Q: What does HSE06 give for K2BiScTe4 (No. 13)?
A: The calculated direct gap Eg^dir is 2.37 eV, the ρ is 5.01 g cm⁻³ and the E_hull (compound itself excluded from the hull) is 4 meV/atom.

Task: estimate the HSE06 result for RaPt (No. 194).
Answer: calculated energy gap 0.00 eV

Q: What does r2SCAN give for LuTaCo6B4 (No. 191) (spin-restricted)?
A: The ρ is 10.39 g cm⁻³, the E_coh is 5.81 eV/atom and the total DOS at the Fermi energy is 0.441 per eV per atom.

Q: What does HSE06 give for La2MgO4 (No. 138)?
A: The calculated energy gap is 4.63 eV.